- Sc2TeSe(11-20) surface (space group P63/mmc), 3.9 Å thick film: HSE electronic DOS in a window of about ±0.4 eV centered on the Fermi energy 0.566 states/eV per atom
- Sr2AgCu3Sb4 (space group P-4m2), neutral copper vacancy (4-fold site), 30-site supercell: optB88-vdW electronic DOS in a window of about ±0.4 eV centered on the Fermi energy 0.361 states/eV per atom
- inverse Heusler Fe2CoSi (space group F-43m), neutral cobalt vacancy, 32-site supercell: r²SCAN electronic DOS in a window of about ±0.4 eV centered on the Fermi energy 0.577 states/eV per atom, spin polarization P close to the Fermi level -15.25 %, total magnetic moment per cell 40.61 μB, maximum spin magnetic moment on a single atom 2.825 μB
- Sc5Ag4Sn (space group P4/mmm): r2SCAN+SOC electronic DOS in a window of about ±0.4 eV centered on the Fermi energy 0.868 states/eV per atom
- Ti4CoCu3 (space group I4mm), neutral titanium on the copper site (next to 4 Co, 4 Cu and 6 Ti), 32-site supercell: r²SCAN electronic DOS in a window of about ±0.4 eV centered on the Fermi energy 0.920 states/eV per atom
- MoP (space group P3m1), Bi substituting for Mo, 1 in 18: GGA-PBEsol electronic DOS in a window of about ±0.4 eV centered on the Fermi energy 0.401 states/eV per atom
- YbRh2Si2 (space group I4/mmm), neutral silicon vacancy, 25-site supercell: HSE (remark: doubtful) electronic DOS in a window of about ±0.4 eV centered on the Fermi energy 0.372 states/eV per atom
- ScCrO4 (space group Cmcm), V substituting for Cr, 1 in 6: GGA-PBEsol electronic DOS in a window of about ±0.4 eV centered on the Fermi energy 0.340 states/eV per atom, spin polarization P close to the Fermi level 95.02 %, total magnetic moment per cell 5 μB, maximum spin magnetic moment on a single atom 0.753 μB
- YCoGe (space group P4/nmm), neutral germanium vacancy, 24-site supercell: N12 electronic DOS in a window of about ±0.4 eV centered on the Fermi energy 0.854 states/eV per atom
- Zr2Pd2Cu2GaAl (space group P-4m2), neutral aluminum on the gallium site, 32-site supercell: r²SCAN electronic DOS in a window of about ±0.4 eV centered on the Fermi energy 0.391 states/eV per atom
- rock-salt ScN (space group Fm-3m), neutral Sc vacancy, 32-atom cell: TPSS electronic DOS in a window of about ±0.4 eV centered on the Fermi energy 0.255 states/eV per atom
- FeCo11 (space group C2): GGA-PBEsol electronic DOS in a window of about ±0.4 eV centered on the Fermi energy 1.090 states/eV per atom, spin polarization P close to the Fermi level -37.52 %, maximum spin magnetic moment on a single atom 2.467 μB
- V2MoFe (space group P4/mmm), neutral vanadium on the iron site, 32-site supercell: r²SCAN electronic DOS in a window of about ±0.4 eV centered on the Fermi energy 0.628 states/eV per atom
- Sr3TiFe2O9 (space group P-3m1), neutral Sr vacancy (site 1 of 2), 45-atom cell: GGA-PBEsol electronic DOS in a window of about ±0.4 eV centered on the Fermi energy 0.282 states/eV per atom, spin polarization P close to the Fermi level -18.43 %, total magnetic moment per cell 17.61 μB, maximum spin magnetic moment on a single atom 2.255 μB
- Mn8Co (space group I4/mmm): GGA-PBEsol (remark: not the ground state; doubtful) electronic DOS in a window of about ±0.4 eV centered on the Fermi energy 1.501 states/eV per atom
- Pd9ZnBi2 (space group P4/mmm), Cd substituting for Pd (site 4 of 4), 11.1% Cd: r²SCAN electronic DOS in a window of about ±0.4 eV centered on the Fermi energy 0.452 states/eV per atom